{"formula": "FrAlTe2", "sg": "P63/mmc", "xc": "DFT (PBEsol)", "remark": "doubtful", "mean electronic relative permittivity": 8.946, "long-wavelength refractive index (mean over directions)": 2.991}